{"compound": "(201)-oriented BaZnSbF surface", "space_group": "P4/nmm, No. 129", "method": "r²SCAN+rVV10", "surface formation energy [J/m²]": 0.66}
{"compound": "(101)-oriented PbSn3 surface", "space_group": "P-4m2, No. 115", "method": "r2SCAN", "surface formation energy [J/m²]": 0.54}
{"compound": "(105)-oriented Sr3Pd4Sb4 surface", "space_group": "Immm, No. 71", "method": "r2SCAN", "surface formation energy [J/m²]": 0.71}
{"compound": "TmAlSi", "space_group": "Cmcm", "system": "(110) surface", "method": "r2SCAN", "surface formation energy [J/m²]": 1.41}